Calculated properties

K$_2$TlAsI$_6$ (R3)
functional: DFT (PBEsol)
elastic Debye temperature: 99.31 K

Ba$_2$HgO$_3$ (barium mercury oxide) (R$\bar{3}$m)
functional: DFT (PBEsol)
elastic Debye temperature: 168.6 K

SrGeN$_2$ (I$\bar{4}$2d)
functional: DFT (PBEsol)
elastic Debye temperature: 446.6 K

Au2GeTe3 (Imm2)
functional: DFT (PBEsol)
elastic Debye temperature: 154.5 K

Cs$_3$Au$_2$I (cesium gold iodide) (Immm)
functional: DFT (PBEsol)
elastic Debye temperature: 83.89 K

K$_2$TaBiO$_6$ (potassium tantalum bismuth oxide) (Fm$\bar{3}$m)
functional: DFT (PBEsol)
elastic Debye temperature: 529.2 K

RbMg$_2$BO$_3$Br$_2$ (R32)
functional: DFT (PBEsol)
elastic Debye temperature: 244.0 K

NaKTa$_2$S$_4$ (sodium potassium tantalum sulfide) (P$\bar{3}$m1)
functional: DFT (PBEsol)
elastic Debye temperature: 367.9 K

SrAlGaB$_2$O$_7$ (R3)
functional: MACE-MPA-0 (machine-learned potential)
elastic Debye temperature: 413.6 K

CoPtSi2 (Pmn21)
functional: DFT (PBEsol)
elastic Debye temperature: 449.6 K

Mo-Pt-Ag compound Mo$_2$Pt$_3$Ag$_3$ (Amm2)
functional: DFT (PBEsol)
elastic Debye temperature: 263.3 K

Mo-Pt-Rh compound Mo$_4$Pt$_3$Rh (Cmm2)
functional: DFT (PBEsol)
elastic Debye temperature: 451.1 K